Simulation summary

crystal	case	method	remark	A_iso(²⁹Si) [MHz]	²⁹Si dipolar hyperfine coupling T (A∥ = a_iso + 2T) [MHz]
elemental silicon-I	S_Si-S_Si complex, charge +1, spin 1/2, about D3d symmetry, nucleus: Si with 4 Si at 2.35 to 2.36 Å, 3.86 Å from the atom with the most spin, mean of 6 alike	r2SCAN on HSE06 geometries	probably depends on the cell's size; sensitive to the k-mesh; the isotropic part lacks core polarization	-13.3	-0.47
4H-carborundum	Sc_Si-F_i complex, 4H polytype, charge -1, spin 1/2, on the quasi-cubic site of Si, about C1 symmetry, nucleus: Si with 4 C at 1.87 to 1.89 Å, 4.38 Å from the atom with the most spin	HSE06	this charge is never the stable one; the isotropic part lacks core polarization	-17.2	-3.70